DFT results

Q: What does r2SCAN+rVV10 give for cubic Cs4Te in Pm-3m, cubic?
A: The volume is 85.9 Å³ per atom.

Task: estimate the r²SCAN result for Li2SrCu2As2 in R-3m.
Answer: resistivity at 300 K 56.3 μΩ cm

Task: estimate the PBEsol, quasi-harmonic to first order result for Zr2HgN in P63/mmc.
Answer: mean linear thermal expansion from 300 to 1000 K by PBEsol 8.2 10⁻⁶/K, mean linear thermal expansion at 300 K by PBEsol 7.6 10⁻⁶/K and mean Grüneisen parameter at 300 K by PBEsol 1.53

Task: estimate the Boltzmann equation in PET-MAD, on a structure that the potential relaxed and DFT didn't result for rutile SnO2 (temperature: 300).
Answer: share of the lattice thermal conductivity that is tunnelling between modes at 300 K by the Boltzmann equation in a learned potential 0.0 %, share of the heat-carrying phonons' scattering that is by four-phonon collisions at 300 K by the Boltzmann equation in a learned potential 4 % and free path beyond which half of the heat is carried at 300 K by the Boltzmann equation in a learned potential 67.5 nm